Computed values

C3 Ge1 Sn4 (P3m1); vdW-DF-cx; theoretical bandgap energy: 0.00 eV
C1 O4 Si1 (Cmmm); HSE06@PBE; theoretical bandgap energy: 4.23 eV
Ag3 Al2 Co3 (Fmmm); GGA-PBEsol; density of states within about 0.2 eV of the Fermi energy: 0.966 states/eV per atom; spin polarization around the Fermi energy: -71.28 %; maximum site-projected spin moment: 1.234 μ_B
β-SbO2 (C2/c), [100] axis strained uniaxially by +1.5%; PET-OMAD-S+D3(BJ) (machine-learned potential); ΔE vs. the undeformed cell: 1.875 meV/atom; σ (uniaxial, tension positive): 3.212 GPa